formula  case  method  remark  result
interstitial O near the interface of HfO2 on Ge(001)  5.9 Å into the amorphous HfO2 from interface 1, the upper (001) face of Ge against HfO2, bonded to 3 Hf + 1 O at charge 0, bonded to 3 Hf at charge -2  HISS  one site in one model; one charge is only metastable; the same calculation in HSE06 missed its lab check  transition level above valence band of Ge (0/-1) 1.06 eV
Ge_3≡Ge• with added F near the interface of nitrided GeO2 on Ge(001)  0.9 Å deep in Ge, measured from interface 2  HISS  one site in one model; one charge is only metastable; a lower structure may be missing; the same calculation in HSE06 missed its lab check  transition level above valence band of Ge (0/-2) 2.02 eV
O interstitial near the Al2O3–Ge(001) interface  1.5 Å into the Ge from interface 2, the lower (001) face of Ge against Al2O3, bonded to 2 Ge at charge 0, bonded to 1 Al + 2 Ge at charge -2  TASK  one site in one model; a metastable level in HSE06; not converged with the cell's size; the same calculation in HSE06 missed its lab check  transition level above valence band of Ge (-1/-2) 0.52 eV